DFT results

Formula  Case  Functional  Remark  Defect level (0/-1) above E_V of a-Al2O3 [eV]
extra H atom at an interstitial site near the amorphous Al2O3/amorphous SiO2 interface  host a-SiO2, depth from interface 1: 4.7 Å, bonded neighbors: 1 O at q = +1, 1 Si at q = -1  TASK  one site in one model; a metastable level in HSE06; the H stays a proton, with its electrons on the stack's own atoms; not converged with the cell's size; the same calculation in HSE06 missed its lab check  3.15